RuOF<sub>3</sub> [P2<sub>1</sub>2<sub>1</sub>2<sub>1</sub>]; r2SCAN and HSE06 (remark: signs depend on the cell's orientation); piezoelectric modulus e<sub>14</sub> 0.09 C/m2; piezoelectric modulus e<sub>25</sub> 0.23 C/m2; piezoelectric modulus e<sub>36</sub> 0.09 C/m2